Formula	Symmetry	Case	Functional	Remark	b(⁹¹Zr) (axial hf coupling, A∥ = a + 2b) [MHz]
monoclinic ZrO2	P21/c	Se on O's site, charge +1, spin 1/2, on the O site with 3 Zr at a mean 2.09 Å, about C1 symmetry, nucleus: Zr with 6 O at 2.03 to 2.25 Å and 1 Se at 2.95 Å, 2.95 Å from the atom with the most spin	HSE06	this charge is never the stable one; the isotropic part lacks core polarization	-2.83
ordered Hf0.5Zr0.5O2	Pc, #7	La-La pair (La_{Zr}–La_{Hf}), polar orthorhombic phase, Hf and Zr in alternate (001) planes, charge -1, spin 1/2, about C1 symmetry, nucleus: Zr with 7 O at 2.03 to 2.26 Å, 2.26 Å from the atom with the most spin	r2SCAN on HSE06 geometries	this charge is never the stable one; the defect's images may have set the spin's place; the isotropic part lacks core polarization; in a test radical the isotropic part was over 25% off the all-electron value	-0.51